{"compound": "SiO2(0001) (α-quartz, 9.7 geminal SiOH/nm²)", "system": "ordered monolayer of the aminosilane C10H17NSi (O-H* + R-SiMe2(NMe2) → O-SiMe2R* + HNMe2, R = phenyl), 3.25 molecules/nm², 2 per cell", "method": "r²SCAN+rVV10 on rev-vdW-DF2 geometries", "remark": "this kind of calculation missed its lab check; such changes were mostly too negative; includes a rearrangement of the surface", "WF shift vs. uncoated substrate (flat-band vacuum-level step) [eV]": -1.48}
{"compound": "unmodified copper (111)", "system": "ordered monolayer of the phosphonic acid C12H11O3P (R-PO(OH)2 → RPO3H* + ½ H2, R = biphenyl-4-yl), 4.55 molecules/nm², 2 per cell", "method": "BEEF-vdW on rev-vdW-DF2 geometries", "remark": "this kind of calculation missed its lab check; such changes were mostly too negative", "work function difference (coated minus uncoated) [eV]": -1.90}
{"compound": "clean α-Al2O3(0001) surface", "system": "ordered monolayer of the phosphonic acid C18H39O3P (R-PO(OH)2 → RPO3H* + H*, R = octadecyl, H* on a surface anion), 3.41 molecules/nm², 2 per cell", "method": "rev-vdW-DF2", "remark": "this kind of calculation missed its lab check; such changes were mostly too negative; protons moved, so the layer isn't quite the equation's product; includes a rearrangement of the surface", "WF shift vs. uncoated substrate (flat-band vacuum-level step) [eV]": -0.06}
{"compound": "clean (-111) surface of monoclinic HfO2", "system": "ordered monolayer of the thiol C11H24OS (R-SH → RS* + H*, R = 11-hydroxyundecyl, H* on a surface anion), 2.29 molecules/nm², 1 per cell", "method": "rev-vdW-DF2", "remark": "this kind of calculation missed its lab check; such changes were mostly too negative", "WF shift vs. uncoated substrate (flat-band vacuum-level step) [eV]": -1.40}
{"compound": "unmodified cobalt (0001)", "system": "ordered monolayer of the thiol C11H24S (R-SH → RS* + ½ H2, R = undecyl), 3.81 molecules/nm², 1 per cell", "method": "BEEF-vdW on rev-vdW-DF2 geometries", "remark": "this kind of calculation missed its lab check; such changes were mostly too negative", "work function difference (coated minus uncoated) [eV]": -1.57}
{"compound": "adsorbate-free TiN(100)", "system": "ordered monolayer of the thiol C10H5F17S (R-SH → RS* + ½ H2, R = 1H,1H,2H,2H-perfluorodecyl), 2.8 molecules/nm², 1 per cell", "method": "rev-vdW-DF2", "remark": "this kind of calculation missed its lab check; such changes were mostly too negative", "work function difference (coated minus uncoated) [eV]": 1.51}
{"compound": "clean anatase TiO2(101) surface", "system": "ordered monolayer of the thiol C8H18S (R-SH → RS* + H*, R = octyl, H* on a surface anion), 3.45 molecules/nm², 2 per cell", "method": "r²SCAN+rVV10 on rev-vdW-DF2 geometries", "remark": "this kind of calculation missed its lab check; such changes were mostly too negative; protons moved, so the layer isn't quite the equation's product", "WF shift vs. uncoated substrate (flat-band vacuum-level step) [eV]": -1.57}
{"compound": "H-terminated Si(111) (one H per surface Si atom)", "system": "ordered monolayer of the alkene C8H8 (Si-H* + R-CH=CH2 → Si-CH2CH2R*, R = phenyl), 5.21 molecules/nm², 2 per cell", "method": "optB88-vdW on rev-vdW-DF2 geometries", "remark": "this kind of calculation missed its lab check; such changes were mostly too negative", "WF shift vs. uncoated substrate (flat-band vacuum-level step) [eV]": -0.72}
{"compound": "adsorbate-free Cu2O(111)", "system": "ordered monolayer of the alcohol C4H10O (R-OH → RO* + H*, R = butyl, H* on a surface anion), 4.84 molecules/nm², 3 per cell", "method": "optB88-vdW on rev-vdW-DF2 geometries", "remark": "this kind of calculation missed its lab check; such changes were mostly too negative; a non-stoichiometric surface may be more stable; not every molecule is bonded to the surface; protons moved, so the layer isn't quite the equation's product; includes a rearrangement of the surface", "WF shift vs. uncoated substrate (flat-band vacuum-level step) [eV]": -1.69}
{"compound": "bare Mo(110)", "system": "ordered monolayer of the phosphonic acid C2H7O3P (R-PO(OH)2 → RPO3H* + ½ H2, R = ethyl), 4.09 molecules per nm², 2 per cell", "method": "BEEF-vdW on rev-vdW-DF2 geometries", "remark": "this kind of calculation missed its lab check; such changes were mostly too negative", "work function difference (coated minus uncoated) [eV]": -2.42}
{"compound": "bare W(110)", "system": "ordered monolayer of the carboxylic acid C11H5F17O2 (R-COOH → RCOO* + ½ H2, R = 1H,1H,2H,2H-perfluorodecyl), 3.54 molecules per nm², 1 per cell", "method": "r²SCAN+rVV10 on rev-vdW-DF2 geometries", "remark": "this kind of calculation missed its lab check; such changes were mostly too negative; a carboxylate has bent over, and binds through its carbon too", "work function difference (coated minus uncoated) [eV]": 0.70}
{"compound": "clean (001) surface of monoclinic WO3", "system": "ordered monolayer of the carboxylic acid C3H6O2 (R-COOH → RCOO* + H*, R = ethyl, H* on a surface anion), 1.84 molecules/nm², 1 per cell", "method": "BEEF-vdW on rev-vdW-DF2 geometries", "remark": "this kind of calculation missed its lab check; such changes were mostly too negative; protons moved, so the layer isn't quite the equation's product", "WF shift vs. uncoated substrate (flat-band vacuum-level step) [eV]": -1.42}